{"compound": "Ba2Sr2Mg2P3Cl3", "space_group": "Cm", "method": "r2SCAN", "remark": "doubtful: it includes the strain energy of another functional's geometry", "energy of mixing from Ba4Mg2P3Cl3 and Sr4Mg2P3Cl3 in the C2/m structure [meV/atom]": 2.264}